Calculated properties

Task: estimate the v2-sregTM result for a neutral Mo vacancy in Ga₆MoHf in P4/mmm (32-atom host supercell) (remark: doubtful: the average over energy may be far from the value at the Fermi level itself, and can even change the other way).
Answer: density of electronic states g(E) within roughly 0.4 eV on either side of the Fermi level 0.300 states/eV per atom

Task: estimate the HSE06 result for the (112̄0) face of HfGa₂CdO₆ in P3̄m1 (film thickness 3.4 Å).
Answer: surface energy 0.5 J/m2

Task: estimate the optB88-vdW result for a Rh atom occupying a Pt lattice site in A15 PtNb₃ (on 1 of 8 sublattice sites) (remark: doubtful: it includes the strain energy of another functional's geometry).
Answer: substitution energy 0.6 eV

Q: What does HSE12 give for Ru₃VGe₂ in P4/mmm?
A: The density of electronic states g(E) within roughly 0.2 eV on either side of the Fermi level is 0.093 states/eV per atom, the spin polarization ratio near the Fermi energy is 16.02 % and the highest spin moment of any atom is 1.204 μ_B.

Task: estimate the r²SCAN result for a neutral Nb vacancy (next to 8 Nb) in TiNb3 in Fm-3m (32-atom cell).
Answer: mean radial shift ⟨Δr⟩ of the defect's first neighbours (negative if inward) -0.259 Å and maximum change in position of a host atom 0.259 Å

Task: estimate the PBEsol result for a Hg atom occupying a B lattice site (site 1 of 4) in AlGa₃B₄N₈ in P3m1 (x_Hg = 6.25%).
Answer: calculated widest DOS gap near the Fermi level E_F 2.559 eV and calculated E_gap (HOMO-LUMO) 0.000 eV

Q: What does r²SCAN give for a neutral Ge vacancy (site 1 of 5) in ordered Ge₁.₂₅Si₁.₇₅C in P1 (32-atom host supercell)?
A: The density of electronic states g(E) within roughly 0.4 eV on either side of the Fermi level is 0.161 states/eV per atom.

Q: What does HSEsol give for the (001) face of Ag₂PO₄ in Fddd (film thickness 8.9 Å) (remark: doubtful: it includes the strain energy of another functional's geometry)?
A: The surface energy is 0.8 J/m2.

Q: What does PBEsol give for neutral interstitial Zr in GaZr₄GeC₂ in P6̄m2 (32-atom simulation cell, with respect to the elemental phases) (remark: doubtful)?
A: The E_form is 0.9 eV.

Q: What does r²SCAN+D3(BJ) give for SbP in P1̄?
A: The density of electronic states g(E) within roughly 0.4 eV on either side of the Fermi level is 0.193 states/eV per atom.

Q: What does HSE03 give for GaInPd₉Ta in I4/mmm?
A: The density of electronic states g(E) within roughly 0.4 eV on either side of the Fermi level is 0.260 states/eV per atom.

Q: What does HSE06 give for a Bi atom occupying a Te lattice site in YAsTe in Pnma (on 1 of 8 sublattice sites) (remark: doubtful: it includes the strain energy of another functional's geometry)?
A: The substitution energy is 2.1 eV.

Q: What does HSE06 give for an Y atom occupying a Sc lattice site (site 1 of 4) in ordered Sc₀.₈₇₅In₀.₁₂₅N in P4/mmm (x_Y = 14.3%)?
A: The calculated widest DOS gap near the Fermi level E_F is 1.029 eV and the calculated E_gap (HOMO-LUMO) is 1.029 eV.

Q: What does r²SCAN give for a Mg atom occupying an In lattice site in In₃AgPdIrY₃ in P3 (on 1 of 9 sublattice sites)?
A: The density of electronic states g(E) within roughly 0.4 eV on either side of the Fermi level is 0.525 states/eV per atom.

Q: What does r²SCAN give for the (101̄0) face of AlTi₂ in P6₃/mmc (film thickness 7.8 Å)?
A: The workfunction is 4.0 eV.

Q: What does r²SCAN give for a neutral Au-on-Cu antisite in AuCuIn4 in P4/mmm (24-atom cell)?
A: The density of electronic states g(E) within roughly 0.4 eV on either side of the Fermi level is 0.292 states/eV per atom.

Q: What does MS-B86bl give for Lu substituting for Sc in ScNi2Al2 in P4/nmm (1 in 8)?
A: The density of electronic states g(E) within roughly 0.4 eV on either side of the Fermi level is 0.633 states/eV per atom.

Task: estimate the HSE03 result for Ir₂Ba in P4₃32.
Answer: density of electronic states g(E) within roughly 0.4 eV on either side of the Fermi level 0.538 states/eV per atom

Task: estimate the HSE06+D3 result for GaSF in P3m1.
Answer: calculated E_gap 4.6 eV

Q: What does HSE06 give for the (001) face of La₃PAs₂ in Immm (film thickness 12.9 Å) (remark: doubtful: this k-mesh is coarse for a metal)?
A: The electron affinity is 3.5 eV.

Task: estimate the r²SCAN result for Ba2Zn2GeSn in P-6m2.
Answer: unit-cell parameter a 4.563 Å and unit cell dimension c 9.893 Å

Task: estimate the HSE06 result for the (100) face of Ag₂W₅ in C2/m (film thickness 9.2 Å) (remark: doubtful: it includes the strain energy of another functional's geometry).
Answer: surface energy 1.5 J/m2

Q: What does HISS give for the (010) face of NiCoTi₂Si₂ in Pmc2₁ (film thickness 20.7 Å)?
A: The workfunction is 3.6 eV.

Q: What does PBEsol give for the (0001) surface of Pt8Ag in P-31m (6.8 Å film)?
A: The density of electronic states g(E) within roughly 0.2 eV on either side of the Fermi level is 2.160 states/eV per atom.

Q: What does PET-OMAD-S (machine-learned potential) give for Ga₃Al₃In₂P₆Sb₂ in Cm?
A: The K_0 is 67 GPa.

Task: estimate the HSE06 result for a (001) film of Sn₆Ir₄Zr (around 10 Å in thickness, indices relative to the ordered structure's axes, outermost Sn exchanged for Pb) (remark: doubtful: this k-mesh is coarse for a metal).
Answer: workfunction 4.3 eV

Task: estimate the PBEsol result for a (110) film of TiTaMnIr (about 9 Å thick, with Pt for the outermost Ir).
Answer: average distance from each atom to its closest neighbor 2.553 Å, thickness between the outermost atoms 6.718 Å and nearest-neighbor distance between a substituted site and the rest of the film 2.592 Å

Task: estimate the PBEsol result for the (101̄0) face of AuMgBa in P6̄2m (film thickness 7.0 Å).
Answer: workfunction 2.4 eV

Task: estimate the HISS+SOC result for a (11-20) film of Zn₂MgP₂ (thickness ≈ 8 Å, indices referred to the ordered cell).
Answer: electron affinity 3.3 eV

Q: What does HISS give for the (100) face of InCu in I4/m (film thickness 4.7 Å) (remark: doubtful: it includes the strain energy of another functional's geometry)?
A: The surface energy is 0.8 J/m2.

Task: estimate the PBEsol result for the (110) face of SnSeTe in C2/m (film thickness 3.8 Å).
Answer: IP 5.8 eV

Q: What does r²SCAN give for Bi₂SnAs₂S₇ in Cm (remark: doubtful: it includes the strain energy of another functional's geometry)?
A: The ΔE_f is -0.3 eV/atom.